Calculated properties

- amorphous Si3N4 with 4.3 NH2 and 4.3 NH per nm², reaction [C4H11N]* + HfCl4 → [C4H11N]·HfCl4* at a full inhibitor layer of butylamine (bound by BuNH2 → C4H11N*; 1.7 per nm²), 1.16 nm² cell, gas at 10 Pa: transition-state theory on rev-vdW-DF2//r2SCAN+rVV10 (remark: not checked against measurements; an unconfirmed saddle; its edge-sharing tetrahedra may be unusually reactive; one patch of a glass that a learned potential made; the product can fall back, so it assumes a further step that takes 1 s; the reference layer relaxed to a lower form; the separated products may be too high; the slab has a lower form; with estimated vibrations) log10 of the net rate per site in s⁻¹ at 150 °C, ignoring competing reactions -8.9, log10 of the net rate per site in s⁻¹ at 250 °C, ignoring competing reactions -7.2, log10 of the net rate per site in s⁻¹ at 350 °C, ignoring competing reactions -6.0
- amorphous SiO2 with 4.1 OH per nm², reaction O-H* + Ru(tmm)(CO)3 → O-Ru(CO)3(tmm·H)* (Ru(tmm)(CO)3 = tricarbonyl(trimethylenemethane)ruthenium) at a full inhibitor layer of butylphosphonic acid (bound by BuPO3H2 + OH* → PC4H10O3* + H2O; 3.4 per nm²), 1.45 nm² cell, gas at 10 Pa: transition-state theory on HSE06-D3(BJ)//r2SCAN+rVV10 (remark: not checked against measurements; a structure isn't fully relaxed; from a constrained structure, not a true saddle; one patch of a glass that a learned potential made; the final products' energy is unknown; the slab has a lower form; with estimated vibrations) log10 of the net rate per site in s⁻¹ at 150 °C, ignoring competing reactions -40.6, log10 of the net rate per site in s⁻¹ at 250 °C, ignoring competing reactions -33.2, log10 of the net rate per site in s⁻¹ at 350 °C, ignoring competing reactions -28.1